First-principles data

Within LAK with a full core hole on r2SCAN geometries, an O atom (neighbours Ga at 1.86 Å (which has 5 O), Ga at 1.88 Å (5 O), Ga at 1.91 Å (5 O)) in amorphous InGaZnO_x (In/Ga/Zn molar ratio 1/4/1) (quenched structure 7, no defects, broadening of 1 eV, energy axis shifted so the ZnO peak matches experiment) (remark: not checked against measurements; a learned potential made the glass) is found to have a X-ray absorption cross-section σ at O K-edge peak 1 of 2 of 1.18 Mb and an O K-edge XANES peak height (absolute cross section, 2nd of 2 peaks) of 0.60 Mb.
Within r2SCAN with a full core hole, an O atom (neighbours Ga at 1.85 Å (which has 4 O), Ga at 1.88 Å (4 O), Zn at 1.94 Å (4 O)) in amorphous Ga-Zn oxide (Ga:Zn = 1:1) (defect-free, quenched sample 1, 1 eV broadening, energy scale calibrated to ZnO's measured peak) (remark: not checked against measurements; a learned potential made the glass) is found to have a X-ray absorption cross-section σ at O K-edge peak 1 of 2 of 0.91 Mb and an O K-edge XANES peak height (absolute cross section, 2nd of 2 peaks) of 1.12 Mb.
Within r2SCAN with half a core hole, an O atom (of a hydroxyl; neighbours Zn at 2.02 Å (which has 4 O), In at 2.15 Å (6 O), In at 2.26 Å (6 O); H at 1.003 Å; 1.0 Å from the defect) at interstitial H (charge +1; as a hydroxyl; nearest metals Zn at 2.2 Å, Zn at 2.5 Å, In at 2.6 Å, In at 2.6 Å and In at 2.8 Å) in amorphous In-Zn oxide (In:Zn = 1:2) (1 eV broadening, energy scale calibrated to ZnO's measured peak) (remark: not checked against measurements; a learned potential made the glass) is found to have a X-ray absorption cross-section σ at O K-edge peak 1 of 2 of 0.64 Mb and an O K-edge XANES peak height (absolute cross section, 2nd of 2 peaks) of 1.43 Mb.
Within r2SCAN with half a core hole, an O atom (neighbours Ga at 1.89 Å (which has 4 O), In at 2.11 Å (5 O), In at 2.21 Å (6 O), In at 2.41 Å (6 O)) in amorphous In-Ga-O with In:Ga = 2:1 (quenched structure 3, no defects, broadening of 1 eV, energy axis shifted so the ZnO peak matches experiment) (remark: not checked against measurements; a learned potential made the glass) is found to have a X-ray absorption cross-section σ at O K-edge peak 1 of 3 of 1.14 Mb, an O K-edge XANES peak height (absolute cross section, 2nd of 3 peaks) of 1.05 Mb and a σ_abs at the 3rd of 3 O K-edge peaks of 1.07 Mb.
Within LAK with a full core hole on r2SCAN geometries, an O atom (neighbours Zn at 1.93 Å (which has 4 O), Zn at 2.02 Å (4 O), Zn at 2.06 Å (4 O), In at 2.14 Å (5 O)) in amorphous In-Zn oxide (In:Zn = 2:1) (defect-free, quenched sample 8, 1 eV broadening, energy scale calibrated to ZnO's measured peak) (remark: not checked against measurements; a learned potential made the glass) is found to have a X-ray absorption cross-section σ at O K-edge peak 1 of 2 of 1.27 Mb and an O K-edge XANES peak height (absolute cross section, 2nd of 2 peaks) of 0.41 Mb.
Within r2SCAN with half a core hole, an O atom (neighbours Ga at 1.85 Å (which has 4 O), Ga at 1.92 Å (4 O), Ga at 1.94 Å (5 O)) in amorphous In-Ga oxide (In:Ga = 1:2) (defect-free, quenched sample 6, 1 eV broadening, energy scale calibrated to ZnO's measured peak) (remark: not checked against measurements; a learned potential made the glass) is found to have a X-ray absorption cross-section σ at O K-edge peak 1 of 3 of 0.95 Mb, an O K-edge XANES peak height (absolute cross section, 2nd of 3 peaks) of 1.23 Mb and a σ_abs at the 3rd of 3 O K-edge peaks of 0.82 Mb.
An O atom (neighbours Ga at 1.93 Å (which has 5 O), Zn at 1.96 Å (4 O), Zn at 2.07 Å (5 O), In at 2.30 Å (6 O)) in amorphous InGaZnO_x (In/Ga/Zn molar ratio 2/1/3) (quenched structure 5, no defects, broadening of 1 eV, energy axis shifted so the ZnO peak matches experiment) was studied in r2SCAN with half a core hole (remark: not checked against measurements; a learned potential made the glass), where its X-ray absorption cross-section σ at O K-edge peak 1 of 4 equals 1.03 Mb, its O K-edge XANES peak height (absolute cross section, 2nd of 4 peaks) equals 0.95 Mb, its σ_abs at the 3rd of 4 O K-edge peaks equals 0.85 Mb and its O K-edge XAS intensity at the top of peak 4 of 4 (as a cross section) equals 0.59 Mb.
An O atom (neighbours Ga at 1.92 Å (which has 3 O), In at 2.13 Å (6 O), In at 2.16 Å (5 O); 3.0 Å from the defect) at an O vacancy (charge 0; the missing O was bonded to 3 In and 1 Ga; nearest metals Ga at 1.4 Å, In at 1.8 Å, In at 2.3 Å, In at 2.9 Å and Ga at 3.7 Å) in amorphous InGaZnO_x (In/Ga/Zn molar ratio 3/2/1) (spectral broadening 1 eV, measured ZnO peak used as the energy calibration standard) was studied in r2SCAN with a full core hole (remark: not checked against measurements; a learned potential made the glass; the structure isn't a minimum in HSE06), where its X-ray absorption cross-section σ at O K-edge peak 1 of 3 equals 1.00 Mb, its O K-edge XANES peak height (absolute cross section, 2nd of 3 peaks) equals 0.75 Mb and its σ_abs at the 3rd of 3 O K-edge peaks equals 0.74 Mb.
An O atom (of a hydroxyl; neighbours Zn at 2.03 Å (which has 4 O), Zn at 2.05 Å (4 O), In at 2.47 Å (6 O); H at 0.968 Å; 0.97 Å from the defect) at interstitial H (charge +1; as a hydroxyl; nearest metals Zn at 2.5 Å, Zn at 2.5 Å, In at 2.8 Å, Zn at 3.4 Å and In at 3.5 Å) in amorphous InGaZnO4 of low density (5.53 g/cm³) (1 eV broadening, energy scale calibrated to ZnO's measured peak) was studied in r2SCAN with half a core hole (remark: not checked against measurements; a learned potential made the glass), where its X-ray absorption cross-section σ at O K-edge peak 1 of 3 equals 1.33 Mb, its O K-edge XANES peak height (absolute cross section, 2nd of 3 peaks) equals 1.18 Mb and its σ_abs at the 3rd of 3 O K-edge peaks equals 0.58 Mb.
Within LAK with a full core hole on r2SCAN geometries, an O atom (neighbours Ga at 1.80 Å (which has 6 O), Ga at 1.82 Å (4 O)) in amorphous In-Ga-O with In:Ga = 1:5 (quenched structure 5, no defects, broadening of 1 eV, energy axis shifted so the ZnO peak matches experiment) (remark: not checked against measurements; a learned potential made the glass) is found to have a X-ray absorption cross-section σ at O K-edge peak 1 of 2 of 0.96 Mb and an O K-edge XANES peak height (absolute cross section, 2nd of 2 peaks) of 0.90 Mb.